At the DFT-r2SCAN level, orthorhombic ZnSc2S4 (Pnma, orthorhombic) shows an electron mass (along b) of 0.83 m_e, an electron mass (along a) of 1.6 m_e and an electron mass (along c) of 4.0 m_e. At the r²SCAN+rVV10 level, trigonal LiTlRuBr6 (P312, trigonal) shows an electron mass (in the ab plane) of 12 m_e and an electron mass (along c) of 35 m_e. According to r²SCAN+U, monoclinic Ba2AcMoO6 (P21/c, monoclinic) has an electron mass (along b) of 0.70 m_e, an electron mass (at 4° from a) of 0.82 m_e and an electron mass (at 4° from the normal to the ab plane) of 3.3 m_e. According to DFT-r2SCAN, orthorhombic K3AgO2 (Ibam, orthorhombic) has an electron mass (along a) of 0.63 m_e, an electron mass (along c) of 0.77 m_e and an electron mass (along b) of 0.88 m_e. According to r²SCAN+rVV10, tetragonal Cs2USe2Br2 (I4/mmm, tetragonal) has an electron mass (in the ab plane) of 1.4 m_e. At the DFT-r2SCAN level, monoclinic K2Na2ThO4 (C2/m, monoclinic) shows an electron mass (at 12° from the normal to the bc plane) of 0.59 m_e, an electron mass (along b) of 0.71 m_e and an electron mass (at 12° from c) of 0.73 m_e. At the r²SCAN+rVV10 level, monoclinic Rb11O5Br (C2/m, monoclinic) shows an electron mass (at 12° from the normal to the ab plane) of 0.36 m_e, an electron mass (along b) of 0.46 m_e and an electron mass (at 12° from a) of 0.60 m_e. At the DFT-r2SCAN level, Lu3Mg2VS8 (R-3m) shows an electron mass (in the ab plane) of 3.9 m_e and an electron mass (along c) of 2.0 m_e. At the DFT-r2SCAN level, orthorhombic Ca2UN3 (Immm, orthorhombic) shows an electron mass (along a) of 1.1 m_e, an electron mass (along b) of 1.2 m_e and an electron mass (along c) of 2.1 m_e. According to r²SCAN+U, monoclinic RbTl2WF6 (C2/m, monoclinic) has an electron mass (normal to the bc plane) of 0.36 m_e, an electron mass (along b) of 0.73 m_e and an electron mass (along c) of 0.81 m_e. At the r²SCAN+rVV10 level, monoclinic BiAuS2 (Cm, monoclinic) shows an electron mass (at 27° from [10−1]) of 0.22 m_e, an electron mass (at 26° from [101]) of 0.30 m_e and an electron mass (along b) of 0.47 m_e. According to r²SCAN+rVV10, CsGaI4 (I-4) has an electron mass (in the ab plane) of 0.93 m_e and an electron mass (along c) of 1.3 m_e.